formula & space group & system & method & remark & result & experiment \\
\hline
chalcopyrite cadmium silicon phosphide & - & ε_[100] = +0.5%, uniaxial & PET-OMAD-S (machine-learned potential) & - & minimum optical phonon frequency ω_min at the Γ point (imaginary modes negative) 62.65 cm^-1 & - \\
Zr4Al & #87 & - & PBEsol & - & elastic stiffness constant C33 123.4 GPa; elastic stiffness constant C44 58.63 GPa; direction-averaged ω_p 3.723 eV; ω_p (basal plane) 3.529 eV; Drude plasma frequency for light polarized along c 4.083 eV; ⟨ρλ⟩ (orientational average) 11.35 10⁻¹⁶ Ω m² & - \\
Mn2GeSiAs4 & #82 & - & r2SCAN & not the ground state & mass per unit volume 4.544 g/cm³; mean nearest-neighbour (NN) spacing 2.421 Å; cell length a 5.829 Å; cell length c 10.98 Å; mean interatomic distance between manganese and its 4 nearest neighbouring atoms 2.550 Å & - \\
Cs2GeCl5Br & #107 & ε_[110] = -0.8%, uniaxial & PBEsol & - & cell volume per atom 30.3 A^3/atom & - \\
As2SSe2 & #166 & - & rVV10 & - & calculated energy band gap 0.25 eV & As2SSe2 (amorphous): optical gap 1.62 eV (298 K, photon energy where absorption coefficient is about 8 cm-1, optical transmission) \\
Mn2SiSe4 & Cmmm & - & r2SCAN & - & density of states within about 0.2 eV of the Fermi energy 0.051 states/eV per atom; largest atomic spin magnetic moment 4.378 μ_B & - \\
Sr3VBiO8 & #160 & - & PBEsol & - & ΔH_f -2.32 eV atom⁻¹ & - \\
zinc molybdate (ZnMoO4) & #88 & - & LDA & - & average electronic part of the relative permittivity 5.438; static refractive index n(0) averaged over directions 2.332; birefringence (n_e − n_o) -0.201 & - \\
LiAgAl2S4 & #82 & - & HSEsol & - & conduction-band effective mass 0.33 m₀ & - \\
Fr2CuBr5 & #123 & - & MVS & - & density of states within about 0.2 eV of the Fermi energy 0.632 states/eV per atom & - \\
AgMg2GaTe4 & #121 & - & HSEsol+SOC & - & calculated energy band gap 1.79 eV & - \\
AgNi2In & P63/mmc & - & r2SCAN & doubtful: the average over energy may be far from the value at the Fermi level itself, and can even change the other way & density of states within about 0.2 eV of the Fermi energy 0.620 states/eV per atom & - \\
Zr2NbC2 & #15 & fixed Ta2NbC2 cell & HSE06 & - & calculated energy band gap 0.00 eV & - \\
RbCaSbI6 & #149 & - & PBEsol & - & bulk elastic modulus 8 GPa & - \\
wurtzite BeO & P63mc & at 2 GPa & r2SCAN & - & cell length a 2.686 Å; cell length c 4.363 Å; mass per unit volume 3.046 g/cm³; mean nearest-neighbour (NN) spacing 1.640 Å; shortest center-to-vertex distance in the O coordination polyhedron 1.640 Å; distance from oxygen to the furthest atom in its first coordination sphere 1.649 Å & BeO (P63mc) at ambient pressure: a = 2.698 Å; BeO (bromellite, P63mc) at ambient pressure: density 3.0104 g/cm³ (X-ray density) \\
CsK2Rb2F5 & #12 & ε_[001] = -3%, uniaxial & HSE06+BSE & - & E_b (lowest direct exciton) 1.286 eV; spectral position of the lowest-energy bright exciton 6.507 eV; real part of the complex refractive index at 589 nm with excitonic effects 1.500 & - \\
Hg2ZnSeTe2 & #8 & - & HSEsol & - & calculated lowest direct band-gap energy E_dir 0.327 eV & - \\
Ti4CoCuAl4 & #38 & - & r2SCAN & - & mass per unit volume 4.759 g/cm³; mean nearest-neighbour (NN) spacing 2.627 Å; cell length a 4.017 Å; b lattice parameter 4.014 Å; cell length c 18.26 Å; mean interatomic distance between cobalt and its 12 nearest neighbouring atoms 2.647 Å & - \\
scandium(III) selenide (Sc2Se3) & #62 & ε_biax = +1.5% in the (001) plane & HSE06 & - & distance from selenium to the furthest atom in its first coordination sphere 3.087 Å; lattice strain perpendicular to the (001) planes -1.352 % & - \\
CaMgPH & P4/nmm & - & HSE06 & - & ΔH_f -0.84 eV atom⁻¹ & - \\
ScGaN2 & R-3m & +1.6% uniaxial strain along [11-20] & SCAN+rVV10 & - & cell volume per atom 10.4 A^3/atom & - \\
ScBi2SbS6 & #1 & ε_[001] = -1.2%, uniaxial & MVS & - & calculated lowest direct band-gap energy E_dir 2.330 eV & - \\
antiperovskite Sr3PbO & #221 & +2% biaxial (110) strain at constant perpendicular cell length & r2SCAN & without LO-TO splitting & highest-frequency Γ mode without LO–TO splitting 233 cm^-1 & - \\
Lu3AsS2 & #164 & - & rev-vdW-DF2 & - & cell volume per atom 20.2 A^3/atom & - \\